Computed values

a parallel bilayer of Bi2SeTe2 in AbCaB BcAbC stacking, sites lettered from the bottom, anions in capitals by HSE06-D3(BJ) on r²SCAN+rVV10 geometries (remark: not checked against measurements; sensitive to the layer spacing, which this method didn't relax) -> energy relative to AbCaB CaBcA stacking 230.97 meV per unit cell